PBEsol predicts that OsIr₃ [Cmmm] has a bulk resistivity at room temperature of 6.6 micro-ohm cm. r²SCAN predicts that ZrTiSi₂ [Pmn2₁] has a bulk resistivity at room temperature of 22.4 micro-ohm cm. PBEsol gives CaMgSi₂Al [I4̄m2] a bulk resistivity at room temperature of 20.9 micro-ohm cm. r²SCAN gives Pd₄Si [Cmmm] a bulk resistivity at room temperature of 7.1 micro-ohm cm. In experiments on Pd4Si (amorphous), the resistivity is 102 μΩ cm (metallic glass). PBEsol predicts that Ti2Mo2Ru [I4/mmm] has a bulk resistivity at room temperature of 6.2 micro-ohm cm. PBEsol predicts that GaAl₂N₂P [P3m1] (-1.5% [112̄0] uniaxial strain) has a bulk resistivity at room temperature of 43.7 micro-ohm cm. r²SCAN gives Hf₂TiNbGe₂ [P4̄m2] a bulk resistivity at room temperature of 29.4 micro-ohm cm. PBEsol gives MoGeSi [C2/m] a bulk resistivity at room temperature of 18.9 micro-ohm cm. r²SCAN predicts that TiRhCuSi₂ [I4̄m2] (at the lattice parameters of ZrRhCuSi₂) has a bulk resistivity at room temperature of 50.6 micro-ohm cm. PBEsol predicts that Hf₂Ti₂CN₂ [Imm2] has a bulk resistivity at room temperature of 37.3 micro-ohm cm. PBEsol predicts that Ba₄SiP [P4/mmm] (remark: doubtful) has a bulk resistivity at room temperature of 100.2 micro-ohm cm. PBEsol predicts that ZrTiBSe [P6̄m2] has a bulk resistivity at room temperature of 33.6 micro-ohm cm. PBEsol gives PtCuIn4 [I422] a bulk resistivity at room temperature of 12.1 micro-ohm cm. r²SCAN predicts that ZrNbTiN₃ [P3̄m1] (remark: doubtful) has a bulk resistivity at room temperature of 97.6 micro-ohm cm. PBEsol gives CaLaPdAu [Amm2] a bulk resistivity at room temperature of 24.7 micro-ohm cm. r²SCAN gives Sc₂SbTe [P6̄m2] (at the lattice parameters of Sc₂SbSe) a bulk resistivity at room temperature of 17.8 micro-ohm cm. r²SCAN predicts that Zr₃In [Pm3̄n] has a bulk resistivity at room temperature of 59.1 micro-ohm cm. PBEsol gives Sc2NiAl8 [P4/mmm] a bulk resistivity at room temperature of 10.0 micro-ohm cm. r²SCAN predicts that Ca2PdN2 [I4/mmm] has a bulk resistivity at room temperature of 36.0 micro-ohm cm. r²SCAN predicts that D1a WNi₄ has a bulk resistivity at room temperature of 26.3 micro-ohm cm. PBEsol gives Ta3Al2Si4 [C2] a bulk resistivity at room temperature of 12.6 micro-ohm cm. PBEsol predicts that TaHfMo4 [P-3m1] (on the lattice of TaNbMo4) has a bulk resistivity at room temperature of 7.3 micro-ohm cm. PBEsol gives TiW₂C₂ [Immm] (at the lattice parameters of TiV₂C₂) a bulk resistivity at room temperature of 27.6 micro-ohm cm. r²SCAN predicts that EuGe2-type BaSi₂ (2 GPa) has a bulk resistivity at room temperature of 27.8 micro-ohm cm.